r2SCAN with the coupling to phonons predicts that LaAg10Al2 [Fmmm] has a Sommerfeld coefficient γ (r2SCAN, SOC-corrected where applicable) of 16.59 mJ/(mol K²).

r2SCAN with the coupling to phonons gives TiNb₅C₅ [Cm, #8] (spin-orbit: if heavy) a Sommerfeld coefficient γ (r2SCAN, SOC-corrected where applicable) of 11.41 mJ/(mol K²).

r2SCAN with the coupling to phonons predicts that Nb₄SiC₃ MAX phase has a Sommerfeld coefficient γ (r2SCAN, SOC-corrected where applicable) of 14.55 mJ/(mol K²).

Eliashberg theory (on r2SCAN's linear response, with PBEsol's spin-orbit correction) gives Ba₃BiO [Pm3̄m, #221] a Sommerfeld coefficient γ (r2SCAN, SOC-corrected where applicable) of 9.45 mJ/(mol K²), an anisotropic Eliashberg Tc (r2SCAN, with any spin-orbit correction) of 0.2 K, a λep of 0.41, an isotropic Migdal–Eliashberg critical temperature of 0.2 K, a clean-limit London penetration depth (r2SCAN, with any spin-orbit correction) of 70 nm and an intrinsic coherence length ξ0 (r²SCAN, SOC-corrected where applicable) of 2255 nm.